Task: estimate the ωB97M-V//ωB97X-D3(BJ) result for gaseous CuCp(NCMe) (name: (acetonitrile)(cyclopentadienyl)copper) (remark: not checked against measurements; the ion may have a lower form).
Answer: electron affinity (adiabatic, anion rearranged) 0.17 eV

Task: estimate the DLPNO-CCSD(T)/CBS//B3LYP-D4 plus ωB97M-V/SMD solvation result for oxidation of the Si-H bond of Si(SiH3)F2-H by H2O2 in NH3-containing aqueous solution, Si(SiH3)F2-H modelling Si (+3 explicit H2O, [preassociated etchant] = 1 M, stepwise oxidation) (remark: this method missed its lab check).
Answer: Gibbs free energy of the reactant complex relative to the separated reactants at 25 °C 29.5 kJ mol⁻¹, relative Gibbs energy of TS1 (Si-O bond forming and H transfer, 25 °C, separated reactants taken as zero) 34.9 kJ mol⁻¹, Gibbs energy of the addition intermediate at 25 °C measured from the isolated reactants -9.0 kJ mol⁻¹, TS2 free energy relative to the sum of the isolated reactants (H-O forms as Si-H and O-O break with H transfer, T = 25 °C) 40.7 kJ mol⁻¹ and Gibbs free energy of the product complex relative to the separated reactants at 25 °C -476.6 kJ mol⁻¹

Task: estimate the DD-r²SCAN result for Be on Al's site next to Li on Al's site in wurtzite AlN [P63mc] (in its lowest form at each charge) (remark: the pair may not be bound; not checked against measurements).
Answer: relaxation volume in charge state -2 with the Fermi level at the valence band maximum 0.4 Å3, defect relaxation volume in charge state -2 at EF = E_CBM -13.6 Å3, strain derivative of the defect formation energy, dE_f/dε, for biaxial tension in the (001) plane, q = -2, EF at the VBM -232 meV/%, strain derivative of the defect formation energy for uniaxial stress along [100] (tensile strain positive), charge state -2, EF at the VBM, minimum over defect orientations -89 meV/% and strain coefficient of the formation energy (tension positive) for uniaxial loading along [100] with free lateral relaxation, most positive over orientations, charge -2, Fermi level at EV -75 meV/%

Q: What does rev-vdW-DF2 give for an ordered monolayer of the silanetriol C8H20O3Si (O-H* + R-Si(OH)3 → O-Si(OH)2R* + H2O, R = octyl) on hydroxylated monoclinic-phase HfO2 (-111) bearing 2.3/nm² terminal OH and 2.3/nm² bridging OH (coverage 2.29 molecules nm⁻², 1 per surface cell) (remark: the silanes aren't cross-linked; protons moved, so the layer isn't quite the equation's product; includes a rearrangement of the surface)?
A: The number of gauche dihedrals in the tail chains is 0 per cell, the average number of molecule–surface bonds is 2 per molecule, the adsorbate silicon to surface oxygen bond length is 1.64 angstrom and the adsorbate oxygen to surface hafnium bond length is 2.16 angstrom.

Q: What does r²SCAN give for a suspended (111)-oriented film, 0.43 nm in thickness, of OsAl [Pm-3m] (5 atomic layers, Al-terminated on both sides, T = 300 K, transport along [10-1]) (remark: not checked against measurements; magnetic here, unlike the bulk, perhaps spuriously; functionals differ widely on its moments)?
A: The width-normalised Sharvin conductance GSh/W is 5.38 G₀/nm, the Sharvin conductance per unit area is 0.963 ×10¹⁵ S/m², the ratio of ballistic conductance per cross-sectional area to that of the bulk is 0.709, the conductivity relative to bulk at the same constant relaxation time is 0.435 and the percentage of ballistic conductance carried by majority-spin electrons is 44 %.

Task: estimate the r²SCAN+rVV10 result for the etch step (*O)SiF3 + Cl(g) → *O• + SiClF3(g) (Cl• breaking the last Si-O back bond, from the Si side; once the site has reacted with 2 HF) on a-SiO2 with 4.1 F/nm² (starting geometry around one Si atom: Si-F bonds of 1.56, 1.57 and 1.57 Å, Si-O bond of 1.60 Å, in a cell of 1.45 nm²) (remark: not checked against measurements; one patch of a glass that a learned potential made; one site of one small amorphous model; the surface is metastable, as it has a lower form).
Answer: desorption energy of the volatile product 0.55 eV

Task: estimate the RPBE//rev-vdW-DF2 result for the reaction CH3CH2OH* + Cl* → CH3CH2O* + HCl* on Ru(0001) precovered with 5.9 Cl per nm² (1.02 nm² cell).
Answer: barrier height from the separately adsorbed reactants 2.15 eV, ETS − E(separately adsorbed products) 0.89 eV and change in apparent activation energy relative to the clean surface, both measured from the gas phase 0.79 eV

Task: estimate the HSE result for the Nb–vacancy complex (Nb_{Sn}–V_{Sn}) in cassiterite (tin dioxide) (charge-state-specific ground-state geometry) (remark: not checked against measurements).
Answer: relaxation volume in charge state -2 with the Fermi level at the valence band maximum 6.9 Å3 and defect relaxation volume in charge state -2 at EF = E_CBM -10.7 Å3